{"formula": "TmPtP", "sg": "P-6m2", "case": "(10-10) surface, ending in Tm over Pt", "xc": "r2SCAN", "work function φ [eV]": 3.25}
{"formula": "B2 AuZn", "sg": "Pm-3m", "case": "(111) surface, ending in half a plane of Au over Zn", "xc": "r2SCAN", "perpendicular relaxation of the outermost gold atoms away from the slab's central plane [Å]": -0.45}
{"formula": "Sr(PtxCu1−x)2Sb2 (x = 0.75)", "sg": "P4/nmm, tetragonal", "case": "statistically disordered mixed crystal", "xc": "r2SCAN", "remark": "The cell didn't keep the structure that is given, since the atoms of one kind of site moved 0.30 Å together, so its values are those of a distorted form", "atomic volume [Å^3/atom]": 23.2}
{"formula": "Sr3MgPtO6", "sg": "R-3c", "case": "N on O's site, in the growth that favours it most", "xc": "r2SCAN with HSE06 band edges", "E_f(q = 0, E_F = E_VBM) [eV]": 3.69, "E_f(q = -1, E_F = E_VBM) [eV]": 5.81}
{"formula": "tetragonal SnO", "case": "Cl(i) diffusion, +1 charge state", "xc": "HSE06", "remark": "this method missed its lab check", "migration barrier in the (0 0 1) plane [eV]": 1.21}
{"formula": "Ba8Al10O41B12", "sg": "P-1, triclinic", "case": "point defect Be(B), 2i site at (0.32, 0.15, 0.09)", "xc": "r2SCAN with HSE06 band edges", "remark": "further charges may be stable", "number of singly occupied orbitals in the 0 charge state": 1, "number of singly occupied orbitals in the -1 charge state": 0.00}
{"formula": "In4Te3Se", "sg": "P2/c, monoclinic", "xc": "r2SCAN+rVV10", "first-neighbor distance r(In–Se) [Å]": 2.96, "first-neighbor distance r(In–Te) [Å]": 3.03}
{"formula": "Zn2MgS3", "sg": "Imm2, orthorhombic", "case": "point defect Zn(S), 4d position, fractional coordinates 0, 0.17, 0.26", "xc": "r2SCAN with HSE06 band edges", "remark": "further charges may be stable", "luminescence band width at 300 K for capture of an electron by the defect with charge +2 [eV]": 0.47}
{"formula": "zinc-blende GaAs", "sg": "F-43m", "case": "Sn on Ga's site next to a vacancy of As", "xc": "HSE06", "remark": "Sn_Ga–v_As(-1) can rearrange into a lower defect; Sn_Ga–v_As can rearrange into a lower defect", "total magnetization for charge state q = -1 [μB]": 1}
{"formula": "InSbP4O14 (100)", "sg": "Pna2_1, orthorhombic", "case": "O-terminated, with O, a half-occupied layer of O and O beneath, from the bulk band edges", "xc": "r2SCAN", "valence band maximum below the vacuum level [eV]": 9.80}
{"formula": "stannite SnCdAg2S4", "case": "point defect Cd(Sn)", "xc": "r2SCAN+rVV10 with HSE06 band edges", "number of singly occupied orbitals in the 0 charge state": 2, "number of singly occupied orbitals in the -1 charge state": 1, "number of singly occupied orbitals in the -2 charge state": 0.00}
{"formula": "HgSb2F12", "sg": "P-1, triclinic", "xc": "r2SCAN+rVV10", "heat of formation [eV atom⁻¹]": -2.34}
{"formula": "CdMoTeO6", "sg": "P-421m", "case": "Te on Cd's site, in the growth that favours it most", "xc": "r2SCAN+rVV10 with HSE06 band edges", "remark": "further charges may be stable", "defect formation energy E^f for a mid-gap Fermi level [eV]": 0.26}
{"formula": "RuPS", "sg": "P21/c", "case": "P vacancy, in the growth that favours it most", "xc": "r2SCAN with HSE06 band edges", "remark": "further charges may be stable", "E_f(q = -1, E_F = E_VBM) [eV]": 3.18, "E_f(q = -2, E_F = E_VBM) [eV]": 4.57, "E_f(q = -3, E_F = E_VBM) [eV]": 6.26}
{"formula": "Ru7TiO16 (100)", "sg": "Immm, orthorhombic", "case": "terminated by 4 O, with TiRu7O8 beneath", "xc": "r2SCAN", "half the trace of the surface stress tensor (tensile positive) [N/m]": 1.4}
{"formula": "SrGa4O7", "sg": "C2/c", "xc": "r2SCAN", "distance to the convex hull [meV atom⁻¹]": 4, "E_coh [eV atom⁻¹]": 5.06, "crystallographic density D_x [g cm⁻³]": 4.65}
{"formula": "TaTlS3", "sg": "Pnma, orthorhombic", "case": "point defect V(Tl)", "xc": "HSE06", "remark": "further charges may be stable", "E(0/1-) - E_VBM [eV]": 0.00, "E_CBM - E(0/1-) [eV]": 1.09}
{"formula": "wurtzite AlN", "case": "H(i)-Ge(Al) pair", "xc": "PBE0", "pair binding energy (positive = bound) for (Ge(Al)-H(i))²⁺ formed from Ge(Al)¹⁺ + H(i)¹⁺ [eV]": -0.51, "pair binding energy (positive = bound) for (Ge(Al)-H(i))⁰ formed from Ge(Al)¹⁺ + H(i)¹⁻ [eV]": 0.56, "pair binding energy (positive = bound) for (Ge(Al)-H(i))²⁻ formed from Ge(Al)¹⁻ + H(i)¹⁻ [eV]": -0.11}
{"formula": "C16H36Ag2N4O5", "sg": "C2", "case": "(10-1) surface, ending in H (out of 3 H) over H (out of CH3O), C, CH2O (out of CH3O), 2 H, 2 H (out of 3 H) and O", "xc": "r2SCAN+rVV10", "E_surf [J m-2]": 0.14}
{"formula": "Zr3Pd4", "sg": "R-3", "case": "(11-20) surface, ending in 2 Pd over Zr", "xc": "r2SCAN", "work function φ [eV]": 4.24}
{"formula": "Sc2SrF8", "sg": "C2/m, monoclinic", "case": "point defect Sc(Sr), at the allowed chemical potentials that minimize its formation energy", "xc": "r2SCAN with HSE06 band edges", "remark": "further charges may be stable", "E_f(q = +1, E_F = E_VBM) [eV]": -5.22, "E_f(q = 0, E_F = E_VBM) [eV]": 1.51}
{"formula": "In2BaSe4", "sg": "Fddd, orthorhombic", "case": "point defect N(Se), Wyckoff site 32h, x = 0.0, y = 0.09, z = 0.25", "xc": "r2SCAN+rVV10 with HSE06 band edges", "luminescence band width at 300 K for capture of an electron by the defect with charge 0 [eV]": 0.46}
{"formula": "InCo2Pr (101)", "sg": "Pmma, orthorhombic", "case": "Co-terminated, with In beneath and, on the other side, Pr-terminated, with Co beneath", "xc": "r2SCAN", "surface energy averaged over both terminations [J m-2]": 1.27, "mean direction-averaged surface stress (tensile positive) [N/m]": 1.4}
{"formula": "Sn3O4", "sg": "P4_2/mbc, tetragonal", "case": "point defect F(O), Wyckoff position 8g (0.33, 0.83, 0.25)", "xc": "r2SCAN with HSE06 band edges", "E(1+/1-) - E_VBM [eV]": 1.67, "E_CBM - E(1+/1-) [eV]": 0.68}
{"formula": "Ni3Fe5 (110)", "sg": "Cmmm, orthorhombic", "case": "Ni-terminated, with Fe beneath", "xc": "r2SCAN", "work function φ [eV]": 4.20}
{"formula": "GaPd2Ba6", "sg": "Fmmm, orthorhombic", "xc": "r2SCAN+rVV10", "first-neighbor distance r(Ba–Pd) [Å]": 3.26, "first-neighbor distance r(Ba–Ga) [Å]": 3.39}
{"formula": "diamond-cubic Si", "sg": "Fd-3m, cubic", "case": "Co(i) diffusion, +1 charge state, unpaired electrons: 2", "xc": "HSE06", "energy barrier for three-dimensional migration [eV]": 0.69}
{"formula": "monoclinic HfO2", "sg": "P21/c", "case": "Al on Hf's site next to S on O's site", "xc": "HSE06", "remark": "Al_Hf–S_O(+7) has rearranged away from the named sites; the host may rearrange around Al_Hf–S_O(+7); Al_Hf–S_O(+7) may not be converged; a level of Al_Hf–S_O may be missing", "total magnetization for charge state q = +7 [μB]": 0}
{"formula": "IrTa2Te6", "sg": "C2/m, monoclinic", "xc": "r2SCAN+rVV10", "first-neighbor distance r(Ir–Te) [Å]": 2.64, "first-neighbor distance r(Ta–Te) [Å]": 2.75}
{"formula": "Mg4Te3S", "sg": "Pmn21", "case": "(110) surface, ending in Te over Mg and Te", "xc": "r2SCAN+rVV10", "E_surf [J m-2]": 0.48}
{"formula": "UAsP (001)", "sg": "P4/nmm, tetragonal", "case": "terminated by a half-occupied layer of As, with U beneath", "xc": "r2SCAN", "E_surf [J m-2]": 0.66}
{"formula": "Cu2MoO4", "sg": "Fddd", "case": "(111) surface, ending in half a plane of Cu over CuO3", "xc": "r2SCAN", "perpendicular relaxation of the outermost copper atoms away from the slab's central plane [Å]": -1.44}